Calculated properties

Q: What does DFT-PBEsol give for Ta(Ti) in TiCu2 (Fd-3m) (substituted fraction x = 1/8)?
A: The density of states N(E) averaged over approximately EF ± 0.4 eV is 1.104 states/eV per atom, the near-EF spin polarization is 30.84 % and the maximum atom-resolved spin moment is 1.221 Bohr magnetons.

Task: estimate the r2SCAN+rVV10 result for Fe15GaGe4 (P4/mmm).
Answer: density of states N(E) averaged over approximately EF ± 0.4 eV 0.466 states/eV per atom, near-EF spin polarization -3.71 % and maximum atom-resolved spin moment 2.741 Bohr magnetons

Q: What does r2SCAN+rVV10 give for Au(Ni) in TiNiAg (I4mm) (substituted fraction x = 1/9)?
A: The density of states N(E) averaged over approximately EF ± 0.4 eV is 0.463 states/eV per atom.

Task: estimate the DFT-PBEsol result for Hf4AuGeC2 (Amm2).
Answer: density of states N(E) averaged over approximately EF ± 0.4 eV 0.439 states/eV per atom

Q: What does AM05 give for ScPt7 (Fm-3m)?
A: The density of states N(E) averaged over approximately EF ± 0.4 eV is 0.965 states/eV per atom.

Q: What does DFT-PBEsol give for Pt(Ag) in PdAg3 (P63/mmc) (substituted fraction x = 1/18)?
A: The density of states N(E) averaged over approximately EF ± 0.4 eV is 0.340 states/eV per atom.

Q: What does SCAN+rVV10 give for ThSi2-type YSi2?
A: The density of states N(E) averaged over approximately EF ± 0.4 eV is 0.432 states/eV per atom.

Q: What does hybrid DFT (HSE06) give for Ca2ZrPt3Ge4 (P-4m2)?
A: The density of states N(E) averaged over approximately EF ± 0.4 eV is 0.353 states/eV per atom, the GH is 35.22 GPa, the Young's modulus (Voigt–Reuss–Hill average) is 95.46 GPa, the single-crystal elastic constant C11 is 145.9 GPa, the single-crystal elastic constant C12 is 76.56 GPa and the single-crystal elastic constant C13 is 97.09 GPa.

Task: estimate the HISS result for Si(O) in α-Ti2O3 (substituted fraction x = 1/24).
Answer: density of states N(E) averaged over approximately EF ± 0.4 eV 0.002 states/eV per atom

Q: What does DFT-PBEsol give for V(Ru)⁰ in a sheet of RuTlOCl4 (28 atoms per supercell) (remark: doubtful: the cell isn't fully relaxed)?
A: The density of states N(E) averaged over approximately EF ± 0.4 eV is 0.471 states/eV per atom.

Task: estimate the mTASK result for N(i)⁰ in SrMgAlSn2 (I-4m2) (45 atoms per supercell).
Answer: density of states N(E) averaged over approximately EF ± 0.4 eV 0.268 states/eV per atom

Task: estimate the DFT (r2SCAN) result for Ga5Al3N6As2 (P3m1).
Answer: density of states N(E) averaged over approximately EF ± 0.4 eV 0.091 states/eV per atom